Computed values

According to DFT (PBEsol), cubic BiPu4As3 (Pm-3m, No. 221) has a largest spin moment on one atom of 4.753 μB, a Poisson's ratio (Hill average) of 0.263, a longitudinal speed of sound in a polycrystal of 3.402 km/s, a transverse speed of sound in a polycrystal of 1.930 km/s and an elastic Debye temperature of 216.1 K. At the PET-MAD-S 1.6 (machine-learned potential) level, Pb4CdS5 (R-3m) shows a bulk modulus of 60 GPa.